Calculated properties

PBEsol gives tetragonal Cs1 K1 Na2 Te2 [P4mm] (biaxial ε_∥ = +1.2%, (110) plane) a min. optical phonon freq. at Γ (imag. as negative) of 48.09 cm^-1.